DFT results

1. TaCu5 (P4/mmm): PET-MAD-S 1.6 (machine-learned potential) (remark: doubtful: it relaxed to a cell whose proportions differ from the given one's by over 8%; without LO-TO splitting) top zone-centre optical mode 231 cm⁻¹
2. M-type yttrium tantalate, +1% uniaxial strain along [100]: GGA-PBEsol elastic strain energy 0.745 meV per atom, σ (uniaxial, tension positive) 1.941 GPa
3. TaRu3Co2 (P-6m2, hexagonal): r²SCAN volume 13.6 Å3/atom
4. Sc5TiW2Zn4 (I4mm, tetragonal): HSE12s theoretical VBM–CBM gap 0.00 eV
5. KTlSeS (Ima2, orthorhombic), +2.25% uniaxial strain along [010]: HISS+SOC theoretical direct band gap 2.389 eV
6. InSc3N2As2 (P3m1, trigonal): r2SCAN-L DOS within ~0.2 eV of EF 0.503 states/eV per atom
7. CrGa2Se4 (P-3m1, trigonal): rVV10 (remark: without LO-TO splitting) top zone-centre optical mode 245 cm⁻¹
8. Ba2RuRhPb2 (P-4m2, tetragonal): HSE theoretical VBM–CBM gap 0.00 eV